| Formula | Symmetry | System | Functional | Remark | Result |
|---|---|---|---|---|---|
| amorphous Ga-Zn oxide (Ga:Zn = 1:5) | - | Ga atom (neighbours O at 1.83, 1.83 and 1.87 Å; H at 1.61 Å; nearest metal Zn at 2.89 Å; 1.61 Å from the defect) at interstitial H (charge -1; as H on metal; nearest metals Ga at 1.6 Å, Zn at 2.0 Å, Zn at 2.8 Å, Zn at 2.9 Å and Zn at 3.1 Å) | LAK ΔSCF on r²SCAN geometries | not checked against measurements; a learned potential made the glass; usually not the lowest form at this charge; includes a lasting rearrangement of the glass; without the cell's charged background, about 0.2 eV higher per unit of positive charge | core-level Ga 2p binding-energy shift (relative to its element's mean in the defect-free film) -0.28 eV |
| hydroxylated m-HfO2(-111) with 2.3 terminal and 2.3 bridging OH groups per nm² | - | band of the Hf-O stretch of OH bonded to Hf (mixed with the torsion of OH bonded to Hf; one mode per cell) at the reacting site before the step OH* + CF3COOH → O2CCF3* + H2O, simulation cell of 1.3 nm² | r²SCAN+rVV10 | - | mean length of the stretching bonds 2.037 Å; Cartesian force constant between the bond's two atoms (along the bond) 12.6 eV/Å²; share of the named motion in the band 68 % |
| monoclinic Ga2O3 | - | C_O, on O bonded to 3 Ga at 1.91 Å on average, magnetization 1 μB per cell at charge +3 and 0 μB per cell at charge +2, not the lowest-energy form at charge +3 | DFT-r2SCAN | it has rearranged away from the named sites; one charge is never the lowest (negative U) | mass-weighted displacement ΔQ between the charge states (+3/+2) 2.81 amu^½ Å; largest displacement of an atom between the charge states (+3/+2) 0.18 Å |
| amorphous oxide with a metal composition of In:Ga:Zn = 4:2:3 | - | Ga atom (bonded to 4 O; 3.58 Å from the defect) at interstitial H (charge +1; as a hydroxyl; nearest metals Zn at 2.5 Å, Zn at 2.7 Å, Zn at 2.8 Å, In at 2.9 Å and Ga at 3.6 Å) | DFT-r2SCAN | such values missed their lab check; a learned potential made the glass | quadrupole coupling C_Q of ⁷¹Ga 16.0 MHz; field-gradient asymmetry η 0.34 |
| hexagonal Ru | P6_3/mmc | substitutional H (H_Ru) in the off-centre configuration | DFT-r2SCAN | - | relaxation volume (216-site supercell) -3.0 Å³; distance from the defect atom to the nearest Ru atom 1.93 Å; displacement of the H defect atom from the center of its site 1.40 Å; Bader charge of the H defect atom -0.18 e |
| α-cristobalite SiO2(101) with 4.9 F per nm², after replacing 0.6 O per nm² by 2 F each | - | 1.63 nm² cell | HSE06//r²SCAN+rVV10 | - | highest occupied level of the slab's upper half (relative to vacuum) -10.37 eV; lowest unoccupied level of the slab's upper half (relative to vacuum) -2.08 eV |
| substitutional defect C_Se in an unsupported 1T-ZrSe2 sheet one monolayer thick | - | - | dielectric-dependent range-separated hybrid r²SCAN | a shallow level, mostly set by the cell's size; depends on the cell's size; one charge is never the lowest in HSE06 (negative U); such values missed their lab check | transition level above valence band (-1/-2) 0.74 eV; transition level below conduction band (-1/-2) 1.08 eV; transition level relative to the vacuum level (-1/-2) -5.76 eV |
| solid Hf(C9H27Si4)(NMe2)3 (C9H27Si4 has SMILES C[Si](C)(C)[Si-]([Si](C)(C)C)[Si](C)(C)C) | - | crystalline molecular solid, R3c symmetry, primitive-cell Z = 2 | rev-vdW-DF2 | - | density 1.418 g/cm³; lattice constant a 15.376 Å; lattice constant c 19.159 Å; lowest optical phonon wavenumber at Γ 21 cm-1 |
| dissociative electron attachment to gas-phase ScH2 yielding H⁻ and ScH | - | - | B2GP-PLYP-D3(BJ)//ωB97X-D3(BJ) | not checked against measurements; a ground state's spin is unsure | thermochemical threshold energy at 0 K 2.21 eV |
| gaseous ScH(OMe)2⁻ | - | doublet, anion of: hydridodimethoxoscandium | ωB97X-D3(BJ) | - | Hirshfeld charge on the Sc atom 0.07 e; Hirshfeld charge on the lone H on the central Sc -0.29 e; Hirshfeld charge on each methoxo ligand -0.39 e; Hirshfeld spin population on the Sc atom 0.93; Hirshfeld spin population on the lone H on the central Sc 0.01; Hirshfeld spin population on each methoxo ligand 0.03 |
| amorphous oxide with a metal composition of In:Ga:Zn = 1:4:1 | - | O atom (bonded to 3 Ga; to 1 In and 3 Ga without the defect; 3.04 Å from the defect) at interstitial H (charge +1; as a hydroxyl; nearest metals Ga at 2.4 Å, Ga at 2.6 Å, In at 2.6 Å, Ga at 2.8 Å and Ga at 2.9 Å) | DFT-r2SCAN | not checked against measurements; a learned potential made the glass; includes a lasting rearrangement of the glass; without the cell's charged background, about 0.2 eV higher per unit of positive charge; with the core hole its sign may differ | initial-state O 1s binding-energy shift (relative to its element's mean in the defect-free film) 0.55 eV; initial-state O 1s binding-energy shift (relative to the same atom without the defect) 0.44 eV |
| aqueous cleavage of the Zn-O bond of Zn(OH)(H2O)2-OIn(OH)2(H2O) (a cluster model of an oxide of In, Ga, Zn or Sn, such as IGZO or ITO) by acid hydrolysis with H3O⁺ | - | microsolvated by 3 additional H2O, c(etchant) = 1 mol/L, bond hydrolysis | ωB97M-V/SMD//B3LYP-D4 | this method missed its lab check; includes the metal's uptake of water; the metal may hold too few waters; forms with a further bridge, which can be much lower, were left out | Gibbs energy of the reactant complex relative to the separated reactants (25 °C) -57.8 kJ/mol; Gibbs energy of the transition state relative to the separated reactants (Zn-O breaks, 25 °C) -25.9 kJ/mol; Gibbs energy of the product complex relative to the separated reactants (25 °C) -37.8 kJ/mol |
| Hf bearing 2 N(CH3)2 ligands, adsorbed on the mixed Hf–N-terminated (100) facet of HfN | - | - | rev-vdW-DF2 | the program warned about an electronic state | shortest bond from adsorbate Hf to surface N 2.06 Å; shortest bond from adsorbate Hf to surface Hf 3.09 Å; shortest bond from adsorbate N to surface Hf 2.38 Å; Hf-N bond length within the adsorbate 2.22 Å; C-N bond length within the adsorbate 1.47 Å |
| orthorhombic ZrSi | Cmcm | - | r²SCAN + defect scattering theory | not checked against measurements; this defect holds the excess only above a site fraction of about 2e-10 at 400 °C | residual resistivity per at.% of excess Si (dilute limit, with off-center Si on Zr's site as the compensating defect) 35.9 μΩ cm |
| AlMe2Cl adsorbed on GaAs(110), with one OH on each top Ga and one H on each top As | - | non-dissociative adsorption, θ = 0.74 nm⁻² | HSE06-D3//r²SCAN+rVV10 | not checked against measurements; the surface is metastable, as it has a lower form; at best metastable, as a reacted form is lower in r2SCAN+rVV10 | adsorption energy (against half a free [AlMe2Cl]2 molecule) -1.29 eV |
| substitutional Ga atom in the top layer of Cu(111) | - | - | r²SCAN+rVV10 on rescaled rev-vdW-DF2 geometries | the same calculation in rev-vdW-DF2 missed its lab check on pure metals | substitution energy (Ga taken from gaseous GaH3 minus 3/2 H2, Cu returned to solid Cu) -2.42 eV; segregation energy (from the like site 4.1 Å deep, negative if this site is favored) -0.46 eV |
| amorphous In-Ga-Zn oxide (In:Ga:Zn = 2:1:2) | - | O atom (of those within 4 Å) whose 1s level changes most at an O vacancy (charge 0) | r²SCAN with half a core hole | such values missed their lab check; a learned potential made the glass; some sites may ionize in a larger cell | centroid of the O K-edge absorption (over 528 to 548 eV, with 1 eV broadening, calibrated to ZnO's measured peak, mean over 16 sites) 538.75 eV; centroid of the O K-edge absorption (over 528 to 548 eV, with 1 eV broadening, calibrated to ZnO's measured peak, lowest of 16 sites) 538.15 eV; centroid of the O K-edge absorption (over 528 to 548 eV, with 1 eV broadening, calibrated to ZnO's measured peak, highest of 16 sites) 539.44 eV; scatter (1σ) of the centroid of the O K-edge absorption (over 16 sites) 0.36 eV; centroid of the O K-edge absorption (over 528 to 548 eV, with 1 eV broadening, calibrated to ZnO's measured peak, mean over the 4 sites where it's bonded to 2 Ga and 1 Zn) 539.06 eV; centroid of the O K-edge absorption (over 528 to 548 eV, with 1 eV broadening, calibrated to ZnO's measured peak, mean over the 4 sites where it's bonded to 2 In and 2 Zn) 538.57 eV |
| tetragonal Ti2CN | I4_1/amd | vacancy-mediated migration of aluminum, atomically ordered alloy, impurity substituting for titanium and paired with a vacant titanium site | PBEsol on r²SCAN geometries | the same calculation in r2SCAN missed its lab check | activation energy of diffusion at a fixed vacancy concentration 4.35 eV |
| Cu2O(100) with 5.6 bridging OH per nm² (a model of copper's native oxide), carrying the product of Mo(CO)6 → Mo(CO)5* + CO | - | reaction Mo(CO)5* + H2 → Mo(CO)4(H2)* + CO, 1.43 nm² cell, gas at 10 Pa | transition-state theory on rev-vdW-DF2//r²SCAN+rVV10 | not checked against measurements; a lower path may exist; the ligand could probably leave far faster unaided | log10 of the rate constant of the reaction from the adsorbed state in s⁻¹ (250 °C) 1.2 |
| Pca2₁ ZrO2 with 6.25% Bi on cation sites, compensated by vacancies on 1.56% of O sites | - | stress-free, single Zr30Bi2O63 special quasirandom structure, collective polarization reversal through the Pbcm intermediate with oxygen crossing the cation planes | DFT-r2SCAN | the same calculation in r2SCAN+rVV10 missed its lab check; real films switch at far lower fields | intrinsic coercive field from the path's steepest slope (forward) 15.4 MV/cm; intrinsic coercive field from the path's steepest slope (backward) 13.8 MV/cm |
| Pca2₁ Hf0.5Zr0.5O2 with 6.25% Pb on cation sites, compensated by vacancies on 3.12% of O sites | - | unstressed, a single quasi-random Hf15Zr15Pb2O62 supercell, uniform P reversal in which polar and spacer layers trade places | r²SCAN+rVV10 | not checked against measurements | switching barrier 70.9 meV per formula unit; energy of the reversed state relative to the start, with the dopants left in place 57.8 meV per formula unit; spontaneous polarization (half the charge switched along c) 45.1 μC/cm² |
| sublimation 1/4 Cu4(C3H5O2)4(s) → CuC3H5O2(g) (C3H5O2 has SMILES CCC(=O)[O-]) | - | molecular crystal in P-1 with Z = 2 in the primitive cell, ordered approximant of a disordered structure | rev-vdW-DF2 | this method missed its lab check on differences between like compounds; the crystal's bond lengths may be wrong, to judge by measurements; this functional's sublimation energies depend on the pseudopotentials | static sublimation energy (no vibrations) 270.2 kJ/mol; sublimation enthalpy at 298 K (estimated as the static energy minus 2RT) 265.2 kJ/mol |
| amorphous oxide with a metal composition of In:Ga:Zn = 2:1:1 | - | O atom (bonded to 2 In, 1 Ga and 1 Zn; 3.46 Å from the defect) at an O vacancy (charge +2; the missing O was bonded to 1 In, 1 Ga and 1 Zn; nearest metals Ga at 2.1 Å, Zn at 2.1 Å, In at 2.3 Å, In at 3.7 Å and In at 3.8 Å) | DFT-r2SCAN | such values missed their lab check; a learned potential made the glass | quadrupole coupling C_Q of ¹⁷O 1.65 MHz; field-gradient asymmetry η 0.46 |
| gas-phase reaction Pt(acac)2 + H2 → PtH(acac) + Hacac | - | acac: acetylacetonato | ωB97M(2)//PBE0-D3(BJ) | not checked against measurements | reaction enthalpy at 298 K 182.5 kJ/mol |
| wurtzite GaN with Be on 16.7% of the cation sites and Sn on 16.7% of the cation sites | - | stress-free, one quasi-random Ga32Be8Sn8N48 cell | DFT-r2SCAN | the same calculation in r2SCAN+rVV10 missed its lab check | optical permittivity perpendicular to c 5.73; optical permittivity along c 5.94 |
| aqueous-phase ligand exchange [Ni(H2O)6]²⁺ + HO2⁻ → [Ni(HO2)(H2O)5]⁺ + H2O | - | ligand, in any protonation state: peroxide | LC-ωPBE-D3(BJ)/SMD//B3LYP-D4 with no outer waters | the same calculation in ωB97M-V/SMD missed its lab check; the method's mean absolute error on like measurements is 8.8 log units | log10 of the binding constant at 25 °C 11.1 |
| unsupported (100) nanosheet comprising 6 cationic layers of antipolar Pbca-ZrO2 | - | hkl for a 10.1 × 5.3 × 5.1 Å cell, ε_biax = +3%, bare | one-shot HSE06 on r²SCAN+rVV10 orbitals and geometries | this method missed its lab check; it may have no barrier to the lower form; only metastable; the k-mesh can miss a band edge | ionisation energy (from the bulk band edge, mean of both faces) 8.66 eV |
| a parallel bilayer of H-MoTe2 in AbA BcB stacking | - | under a vertical pressure of 1 GPa, sites lettered from the bottom, anions in capitals | optB86b-vdW | not checked against measurements | electrostatic potential step (vacuum above minus below) -71.3 mV; interlayer shear mode of rigid layers 19.1 cm-1; interlayer breathing mode of rigid layers 29.6 cm-1; splitting of the top two valence bands at K 85 meV; mean electrostatic potential at the upper layer's atoms minus the lower's -67.0 mV |
| the gas-phase dissociative ionization e⁻ + MoO2Cl2(NMe3) → MoOCl2(NMe3) + O⁺ + 2 e⁻ | - | - | B2GP-PLYP-D3(BJ)//ωB97X-D3(BJ) | not checked against measurements; a ground state's spin is unsure | thermochemical threshold energy at 0 K 19.61 eV |
| amorphous InGaZnO4 (cooled at 3 K/ps) | - | Ga atom (bonded to 4 O; 3.58 Å from the defect) at interstitial H (charge -1; as H on metal; nearest metals In at 1.8 Å, Zn at 1.9 Å, Zn at 2.1 Å, Zn at 2.3 Å and In at 3.2 Å) | HSE06 on r²SCAN geometries | such values missed their lab check; a learned potential made the glass; usually not the lowest form at this charge; includes a lasting rearrangement of the glass | quadrupole coupling C_Q of ⁷¹Ga 17.7 MHz |
| Ag | Fm-3m | - | DFT-PBEsol | not checked against measurements | product ρλ of resistivity and mean free path (constant mean free path) 8.36 ×10⁻¹⁶ Ω m² |
| diamond cubic Si | Fd-3m | Ag_Si, charge 0, spin 1/2, about Cs symmetry, nucleus: Ag with 4 Si at 2.45 to 2.48 Å, part of the defect, 2.47 Å from the atom with the most spin | DFT-HSE06 | not the lowest state that a search found; not HSE06's ground state; may be spin-contaminated; sensitive to the k-mesh | net spin on the atom (in its Voronoi cell) 0.155 electrons; net s spin on the atom (in its PAW sphere) -0.003 electrons; net p spin on the atom (in its PAW sphere) 0.028 electrons; net d spin on the atom (in its PAW sphere) 0.028 electrons |